Computed values

## Ti4VS8 (space group R-3m)
HSE06 results
computed band gap in one spin channel: 0.86 eV

## BaLaCuSeS2 (space group Cmcm)
r2SCAN+rVV10 results
hole mass along the a-axis: 0.68 m_0
hole mass parallel to the c-axis: 1.9 m_0
hole mass along the b-axis: 3.3 m_0

## Rb2SrPu3O12 (space group P-1)
r2SCAN results
shortest Pu–O distance: 1.78 angstrom
shortest Sr–O distance: 2.65 angstrom
shortest Rb–O distance: 2.76 angstrom

## Ba2CuAu3Al4 (space group P-4m2)
r2SCAN results
real permittivity ε′ at 633 nm: -9.9
imaginary permittivity ε″ at 633 nm: 17

## Nb4SiC2 (space group Cmcm)
r2SCAN results
⟨ε_2^inter⟩ (800–2500 nm): 48

## Zr2V2GeSi (space group P4mm)
r2SCAN results
cell volume per atom: 16.6 Å3/atom

## CaGa5 (space group I4/mmm)
r2SCAN results
Ga 4s PDOS per atom integrated over occupied states: 1.1
occupied Ga 4s band center relative to the Fermi level: -6.92 eV
Ga 4p PDOS per atom integrated over occupied states: 2.2
occupied Ga 4p band center relative to the Fermi level: -3.78 eV

## Ti4SnBi (space group C2/m)
r2SCAN results
average Bader charge of Ti: 0.62 e
average Bader charge of Sn: -1.27 e
average Bader charge of Bi: -1.20 e